We ran r2SCAN on HSE06 geometries on the Sn-Cd pair (SnGa–CdGa) in GaN (charge +1, spin 1/2, about Cs symmetry, nucleus: Ga with 4 N at 1.92 to 1.98 Å, 5.2 Å from the atom with the most spin, mean of 2 alike) (remark: the isotropic part lacks core polarization; in a test radical the isotropic part was over 25% off the all-electron value) and found that its isotropic hyperfine parameter a(⁶⁹Ga) is -20.3 MHz and its dipolar hyperfine coupling T(⁶⁹Ga) (A∥ = A_iso + 2T) is 2.75 MHz.